With r²SCAN, we obtain for orthorhombic BiAlO₃ (Pmc2₁) an electrons' distance to the next band at their edge of 0.16 eV, a holes' least distance to the next band, among the states near their edge of 0.41 eV, a hole mass in the lightest direction of 0.61 mₑ, a hole mass in the heaviest direction of 0.96 mₑ, a distance from the holes' edge to the other spin's of 0.00 eV and a holes' distance to the next band at their edge of 0.52 eV.

With r2SCAN+rVV10, we obtain for MgGeO3 (R3c) (remark: or more) an electrons' distance to the next band at their edge of 5.00 eV.

Calculations on monoclinic SrCa₂O₃ (C2/m) with r²SCAN yield an electrons' distance to the next band at their edge of 2.38 eV, a holes' least distance to the next band, among the states near their edge of 0.00 eV, a hole mass in the lightest direction of 1.32 mₑ, a hole mass in the heaviest direction of 1.52 mₑ, a distance from the holes' edge to the other spin's of 0.00 eV and a holes' distance to the next band at their edge of 0.01 eV.

Calculations on CsTbTeI2 (Pnma) with r2SCAN+rVV10 yield an electrons' distance to the next band at their edge of 0.05 eV, a holes' least distance to the next band, among the states near their edge of 0.00 eV, a hole mass in the lightest direction of 1.08 mₑ, a hole mass in the heaviest direction of 2.19 mₑ, a distance from the holes' edge to the other spin's of 0.00 eV and a holes' distance to the next band at their edge of 0.02 eV.